crystal & space group & case & theory & remark & result \\
\hline
gas-phase dissociation Ge(NMe2)4⁺ → Ge(NMe2)3⁺ + NMe2 & - & - & ωB97M-V//ωB97X-D3(BJ) & not checked against measurements & dissociation energy D_0 1.52 eV \\
acid dissociation [NbOCl(OH)2(H2O)2] ⇌ [NbOCl(OH)3(H2O)]⁻ + H⁺ in water & - & - & LC-ωPBE-D3(BJ)/SMD//B3LYP-D4 with no outer waters and a literature proton hydration energy & the same calculation in ωB97M-V/SMD missed its lab check; the method's mean absolute error on like measurements is 4.1 log units & acidity constant pK_a at 25 °C 5.6 \\
Si0.5Ge0.5(100) surface with OH on the Si atom and H on the Ge atom of every dimer, on alternating sides of the dimer row & - & etch step (*Ge)(*GeH)(*Si)Si(OH) + HF(g) + H2O(g) → (*GeH)(*Si)SiF(OH) + *GeH + H2O(g) (HF breaking the Si-Ge back bond, with H2O as the proton's relay), initial coordination shell of Si: O at 1.66 Å, Si at 2.36 Å, two Ge at 2.39 and 2.47 Å, rupture of the 2.39 Å bond, supercell area 1.22 nm² & transition-state theory on RPBE//r²SCAN+rVV10 & r2SCAN+rVV10 missed its lab check on barriers; one random arrangement of the alloy & log10 of the rate constant in s⁻¹ for passage from the adsorbed state through the TS at 25 °C -21.2; log10 of the rate constant in s⁻¹ for passage from the adsorbed state through the TS at 250 °C -6.7; log10 of the rate constant in s⁻¹ for passage from the adsorbed state through the TS at 600 °C 1.0 \\
single sulfur atom adsorbed on a suspended TiS3 monolayer & - & - & HSE & such sites, shapes and spins missed their lab check & net magnetic moment from spin at q = +1 1 Bohr magnetons; net magnetic moment from spin at q = 0 0.0 Bohr magnetons \\
bare cubic TaN(100), distorted & - & reaction BuPO3H2 → O2P(OH)Bu* + H* (by O-H scission, on the surface's metal atoms; BuPO3H2 = butylphosphonic acid), in-plane cell area 1.54 nm² & r²SCAN+rVV10 & not checked against measurements; a structure isn't fully relaxed; its electronic state is in doubt; the ideal slab's distortion is peculiar to this cell & ΔE_r for forming the adsorbed products from the non-interacting reactants -4.66 eV \\
the gas-phase dissociative ionization e⁻ + Mo(Me-amd) → Mo⁺ + Me-amd + 2 e⁻ & - & Me-amd: N,N'-dimethylacetamidinato & B2GP-PLYP-D3(BJ)//ωB97X-D3(BJ) & not checked against measurements & thermochemical reaction threshold ΔE(0 K) 9.87 eV \\
AlSb & - & Ga at the Al position (Ga_Al), electrically neutral, 1x10^20 defects/cc & HSE06 (partly with r²SCAN force constants) + T-matrix and Boltzmann transport & the same calculation in r2SCAN missed its lab check & κ_lat at room temperature with boundary scattering (L = 20 nm) 6.05 W m-1 K-1; κ_lat at room temperature with boundary scattering (L = 100 nm) 15.6 W m-1 K-1; κ_lat at room temperature with boundary scattering (L = 1000 nm) 33.2 W m-1 K-1 \\
reaction CCHCHCHCHCC* + O* → CCHCHCCHCC* + OH* on the Mo(110) surface & - & - & r²SCAN+rVV10//rev-vdW-DF2 & not checked against measurements & reaction energy at infinite separation of the adsorbed species 0.81 eV \\
alpha-Al2O3 & R-3c & vacancy of Al next to interstitial H, charge 0, spin 1, about C1 symmetry, nucleus: O with 3 Al at 1.80 to 1.88 Å, 2.8 Å from the atom with the most spin & HSE & the ground state is unsure & oxygen-17 hyperfine interaction tensor eigenvalue closest to zero -1.52 MHz; ¹⁷O A-tensor eigenvalue of intermediate magnitude -3.22 MHz; oxygen-17 hyperfine interaction tensor eigenvalue farthest from zero -13.5 MHz; A_iso^core(¹⁷O) 3.58 MHz \\
dissociation step *SiCl(CH3)3 → *SiCl(CH3)2 + *CH3 on the (0001) facet of Ru & - & - & rev-vdW-DF2 & this method missed its lab check; only an estimate, as no saddle converged; further bonds break past the saddle & activation barrier relative to the adsorbed reactant 0.90 eV; energy of the activated complex relative to the reactant in the gas phase 0.19 eV \\
wurtzite GaN & P63mc & Mn on Ga's site, charge -1, spin 5/2, about C3v symmetry, nucleus: Mn with 4 N at 2.07 to 2.08 Å, part of the defect and with the most spin & PBEsol on HSE06 geometries & - & ∫(ρ↑ − ρ↓) dV over the atom's Voronoi cell 4.344 electrons \\
m-HfO2 & - & N–Ti defect pair (N_O–Ti_Hf), minimum-energy configuration at every charge state & DD-r²SCAN & not checked against measurements & trace of the relaxation volume tensor for q = +2, E_F at the VBM -3.1 Å^3; Ω_rel for q = +2 with E_F at the conduction-band minimum -0.6 Å^3 \\
gas-phase reaction Nb(NtBu)(NEt2)3 → Nb(NtBu)H(NEt2)2 + EtN=CHMe & - & - & transition-state theory on r²SCAN-D4//PBE0-D3(BJ) & not checked against measurements; the saddle lies below the separated products & log10[k∞(200 °C)/s⁻¹] -5.2; log10[k∞(300 °C)/s⁻¹] -2.0; log10[k∞(400 °C)/s⁻¹] 0.3 \\
amorphous Ga-Zn-O with Ga:Zn = 1:5 & - & O atom (bonded to 4 Zn at 1.93 to 2.02 Å) (the higher in coupling of 2 such), no defects, quench #2 & r²SCAN & such values missed their lab check; a learned potential made the glass & ¹⁷O quadrupole coupling C_Q (eQV_zz/h) 1.78 MHz; EFG asymmetry parameter η 0.75 \\
orthorhombic (Pca2_1) HfO2(001) ferroelectric capacitor with Ti(0001) electrodes at zero bias & - & t = 8 cation layers, hcp Ti strained to film, monodomain, abrupt interfaces, P = 0 for cubic fluorite & TASK on r²SCAN+rVV10 geometries & the same calculation in r2SCAN+rVV10 missed its lab check; includes any change in the interface's bonding & ΔΦ_B for electrons (P away from electrode − P toward electrode) 0.51 eV \\
YCl2(H2O)–OY(OH)2(H2O) + H3O⁺(aq) (Y–O acid hydrolysis, Y2O3 cluster model) & - & 3 more waters included explicitly, 1 mol dm⁻³ etchant, proceeds by hydrolysis & LC-ωPBE-D3(BJ)/SMD//B3LYP-D4 & this method missed its lab check; the metal has fewer neighbors than in many solids, so may react far more easily than its film; the metal may hold too few waters; ωB97M-V's barriers on metals are below measured ones; forms with a further bridge, which can be much lower, were left out & Gibbs energy of activation at 25 °C taken as the largest increase from the reactants or any preceding minimum 55.5 kJ/mol; log10 of the pseudo-first-order Eyring rate constant per bond in s⁻¹ at 25 °C and 1 mol/L etchant 3.1 \\